Computed values

## alpha-quartz silicon dioxide, complex formed by As incorporated on the Si sublattice and P incorporated on the Si sublattice, charge +1, spin 1/2, about C1 symmetry, nucleus: O with 1 Si at 1.64 Å and 1 As at 1.72 Å, 1.72 Å from the atom with the most spin
PBEsol on HSE06 geometries results
remark: this charge is never the stable one
isotropic ¹⁷O hyperfine constant A_iso: -71.0 MHz
b(¹⁷O) in A∥ = a + 2b: -7.61 MHz
¹⁷O C_Q: -7.83 MHz
N↑ − N↓ in the atom's Voronoi cell: 0.046 electrons

## InGaZnO4 with an amorphous structure, Zn atom (bonded to 4 O at 1.87 to 2.04 Å), undefected host, quenched structure no. 7
DFT (r2SCAN) results
remark: such values missed their lab check; a learned potential made the glass
electric quadrupole interaction constant C_Q(⁶⁷Zn): -24.2 MHz
asymmetry parameter η of the electric field gradient tensor: 0.88